{"compound": "Pd3CrTe8", "space_group": "C2/m, #12", "method": "r2SCAN+rVV10", "atomic volume [Å3/atom]": 25.0}
{"compound": "CaLa2In3", "space_group": "P-3m1, #164", "method": "r²SCAN", "atomic volume [Å3/atom]": 30.2}
{"compound": "BaYMnTe4", "space_group": "P21/m, #11", "method": "r2SCAN+rVV10", "atomic volume [Å3/atom]": 32.5}
{"compound": "La2ScHfPt2", "space_group": "Ibam", "method": "r²SCAN", "atomic volume [Å3/atom]": 25.2}
{"compound": "FeNi2Zn", "space_group": "I4/mmm, #139", "method": "r²SCAN", "atomic volume [Å3/atom]": 11.4}
{"compound": "CuIn5Te8", "space_group": "P-42m, #111", "method": "r2SCAN+rVV10", "atomic volume [Å3/atom]": 34.1}
{"compound": "CaCu2Al2", "space_group": "P4/nmm, #129", "method": "r²SCAN", "atomic volume [Å3/atom]": 17.8}
{"compound": "ScZnAl", "space_group": "Imma, #74", "method": "r²SCAN", "atomic volume [Å3/atom]": 17.2}